| Crystal | Space group | Method | Strongest infrared line wavenumber [1/cm] | Intensity of the strongest infrared line [km/mol] | Total integrated IR intensity [km/mol] | Highest polar LO phonon frequency [1/cm] |
|---|---|---|---|---|---|---|
| BiMnSe₂I | #12 | r2SCAN+rVV10 and PBEsol+U | 102 | 403 | 1459 | 216 |
| Na₃BiO₃ (sodium bismuth oxide) | #217 | r²SCAN | 539 | 1204 | 2461 | 625 |
| AgTeO₂(NO₃) | #60 | r²SCAN | 1345 | 1451 | 5243 | 1412 |
| huntite-type YCr₃(BO₃)₄ | - | r2SCAN+U and HSE06 | 1221 | 8745 | 20443 | 1449 |
| BaSrAuP (barium strontium gold phosphide) | #216 | r2SCAN+rVV10 and r2SCAN | 154 | 2545 | 2598 | 221 |
| Na3AlP2 | Ibam | r²SCAN | 320 | 860 | 2242 | 420 |
| Nd(HCO₂)₃ | #160 | r²SCAN | 1598 | 4089 | 7258 | 3041 |
| PtP₂O₇ | #2 | r²SCAN | 1001 | 2869 | 10713 | 1197 |
| Na2Ga2GeS6 | Fdd2 | r²SCAN | 362 | 304 | 3018 | 417 |
| AlVMoO₇ (aluminum vanadium molybdenum oxide) | #62 | r²SCAN | 912 | 1262 | 9712 | 1093 |
| CoGaCr₄S₈ (cobalt gallium chromium sulfide) | #216 | r2SCAN and PBEsol+U | 331 | 2184 | 4049 | 386 |
| BaSr₃Te₄ (barium strontium telluride) | #221 | r2SCAN+rVV10 and r2SCAN | 110 | 1066 | 1234 | 160 |
| chalcopyrite CuBSe₂ | - | r²SCAN | 579 | 416 | 881 | 595 |
| GaAl₇N₈ (gallium aluminum nitride) | #8 | r²SCAN | 611 | 4301 | 16564 | 904 |
| Sr2NbVO6 | C2/m | r2SCAN+U and HSE06 | 561 | 1786 | 14026 | 776 |
| BaAg2SiTe3S | Cm | r2SCAN+rVV10 and r2SCAN | 503 | 564 | 1737 | 520 |
| Hg₃ZrSe₂Cl₆ | #14 | r2SCAN+rVV10 and r2SCAN | 279 | 644 | 2878 | 333 |
| tetragonal Lu₂Ge₂O₇ | - | r²SCAN | 683 | 1645 | 7415 | 912 |
| AgCuCdSiS₄ | #82 | r²SCAN | 476 | 1248 | 2470 | 523 |
| Ba₃Ga₂Ge₄O₁₄ | #150 | r²SCAN | 685 | 2404 | 14389 | 830 |
| InCrTeO₆ | #163 | r2SCAN+U and HSE06 | 499 | 2130 | 6239 | 749 |
| Gd₃Y₅O₁₂ (gadolinium yttrium oxide) | #1 | r2SCAN and HSE06 | 349 | 1850 | 16742 | 617 |
| La₄Al₂O₉ (lanthanum aluminum oxide) | #14 | r²SCAN | 751 | 1139 | 11943 | 888 |
| CaZnOS | #36 | r²SCAN | 235 | 369 | 2020 | 613 |
| BiN₂F₃ | #11 | r2SCAN+rVV10 and r2SCAN | 141 | 390 | 1488 | 2405 |
| Na₂CuP (sodium copper phosphide) | #63 | r²SCAN | 311 | 266 | 932 | 396 |
| CuS3O9 | Cc | r2SCAN and HSE06 | 1146 | 1402 | 8139 | 1380 |
| Ag₂ZnSiTe₄ | #121 | r2SCAN+rVV10 and r2SCAN | 321 | 546 | 1210 | 355 |
| Gd₂SiO₅ | #15 | r2SCAN and HSE06 | 961 | 956 | 6457 | 1046 |
| BaCoF₄ (barium cobalt fluoride) | #9 | PBEsol+U | 217 | 162 | 1392 | 490 |
| Na₂Mn(SO₄)₂ | #15 | r2SCAN+U and HSE06 | 1066 | 1757 | 6863 | 1221 |
| Ba₄Sn₃O₁₀ (barium tin oxide) | #139 | r²SCAN | 250 | 3302 | 13095 | 699 |